First-principles data

When Ge$_4$Ir$_3$La$_2$Rh (P-4m2, tetragonal) is calculated with r²SCAN+rVV10, the reflectivity at 589 nm is 50.57 %, the 589 nm refractive index is 2.580, the optical extinction coefficient at a wavelength of 589 nm is 2.839, the 193 nm refractive index is 2.150 and the optical extinction coefficient at a wavelength of 193 nm is 1.936. When InLuSc$_2$Se$_8$Tl$_4$ (C2/m, monoclinic) (P = 1 GPa) is calculated with r2SCAN, the reflectivity at 589 nm is 31.73 %, the 589 nm refractive index is 3.565, the optical extinction coefficient at a wavelength of 589 nm is 0.213, the 193 nm refractive index is 1.193 and the optical extinction coefficient at a wavelength of 193 nm is 2.083.